DFT results

the reaction SiClI3* → SiI3* + Cl* on Si-terminated NiSi2(111) by rev-vdW-DF2 (remark: not checked against measurements) => ΔE$_r$ (each adsorbed species calculated separately) -1.23 eV
reaction CoO(tmeda)* → Co(tmeda)* + O* on Co(0001), tmeda: tetramethylethylenediamine by r2SCAN+rVV10//rev-vdW-DF2 (remark: this method puts whole depositions too far uphill) => ΔE$_r$ (each adsorbed species calculated separately) 0.23 eV
loss of one F atom from adsorbed SiHF$_2$ to the surface, forming SiHF* and F*, on Si-terminated MoSi$_2$(112) in the tetragonal phase by rev-vdW-DF2 (remark: not checked against measurements) => ΔE$_r$ (each adsorbed species calculated separately) -0.19 eV
cyclo[CH$_2$CH$_2$CH$_2$CHCH]* → cyclo[CH$_2$CH$_2$CHCHCH]* + H* on Rh(111) by rev-vdW-DF2 (remark: not checked against measurements) => ΔE$_r$ (each adsorbed species calculated separately) -0.28 eV
methylated amorphous SiO2 (a model of SiOCH), with 2.8 Si-CH3 and 1.4 OH per nm², reaction [C7H5O2]* + Ru(EtCp)2 → EtCp* + [C7H5O2]Ru(EtCp) (Ru(EtCp)2 = bis(ethylcyclopentadienyl)ruthenium) at a full inhibitor layer of benzoic acid (bound by PhCOOH + OH* → C7H5O2* + H2O; 0.7 per nm²), 1.45 nm² cell by HSE06-D3(BJ)//r2SCAN+rVV10 (remark: not checked against measurements; one patch of a glass that a learned potential made; the slab may have a lower form) => reaction energy from the separated reactants to the separated products 2.85 eV
reaction SiI$_2$OH* → SiI$_2$* + OH* on Ru/Si-terminated CsCl-type RuSi(110) by RPBE//rev-vdW-DF2 (remark: not checked against measurements) => ΔE$_r$ (each adsorbed species calculated separately) 1.21 eV
clean Cu(111) surface, reaction Hacac → acac* + H* (by O-H scission; Hacac = acetylacetone (enol)), 0.88 nm² surface unit cell by RPBE//r2SCAN+rVV10 (remark: not checked against measurements) => E(adsorbed products) − E(separated reactants), with the surface annealed 1.01 eV
the reaction Co(Cp)* → Co(cyclo[CCHCHCHCH])* + H* on Al/Co-terminated CoAl(110) by rev-vdW-DF2 (remark: this method puts whole depositions too far uphill) => ΔE$_r$ (each adsorbed species calculated separately) 0.32 eV